DFT results

With optB88-vdW, we obtain for VMn2 (I4/mmm) (remark: without LO-TO splitting) a top zone-centre optical mode of 334 cm-1.
Experimentally, unstrained PtMn3 (phase not stated) has an ordered moment of 3 μB (for Mn, triangular structure, neutron diffraction). Calculations on PtMn3 (P6_3/mmc) (on the lattice of Mn3Pb) with r²SCAN+rVV10 yield an average DOS within approximately ±0.2 eV of the Fermi level of 0.738 states/eV per atom, a spin polarization near the Fermi level of -53.89 % and a maximum atom-resolved spin moment of 4.266 μ_B.
Calculations on AlGa2InSb4 (P-42m) with optB88-vdW yield a B0 of 41 GPa.
Calculations on GaNi2Zr2Sb (I-42d) with PET-OMat-S (machine-learned potential) yield a B0 of 121 GPa.